Computed values

monoclinic KSm(SO₄)₂·H₂O in P2₁/c, monoclinic; r²SCAN; electron density of states mass 0.62 m_e; effective density of conduction states at 300 K 1.2e+19 per cm³; distance to the next conduction band 0.32 eV; hole mass 16 m_e; hole density of states mass 11 m_e; effective density of valence states at 300 K 8.6e+20 per cm³
ScCoRhSn in F-43m; r²SCAN; nearest neighbours (Co–Sn) 2.74 Å; nearest neighbours (Sc–Co) 2.74 Å; nearest neighbours (Sc–Rh) 2.74 Å
HfTaW14 in Cmmm; r²SCAN; volume 16.2 Å³ per atom
LiMgPdSn-type CoFeMnSi; r²SCAN; theoretical whole band gap of the insulating spin 1.42 eV
YPdAs in P63mc; r²SCAN; resistivity times mean free path along worst axis 233 ×10⁻¹⁶ Ω m²
Ti6TaNb2 in Ibam; r²SCAN; states at Fermi level with spin-orbit coupling 0.98 per eV per atom; cohesive energy with spin-orbit coupling 5.28 eV/atom
monoclinic CrLiGeTe₃ in P2₁/m, monoclinic; r²SCAN+rVV10; mean electron effective mass 0.95 electron masses
trigonal TiNpAgO₆ in P3̄1c, trigonal; HSE; theoretical least direct gap 1.95 eV; theoretical band gap with spin-orbit coupling 1.57 eV; theoretical least direct gap with spin-orbit coupling 1.63 eV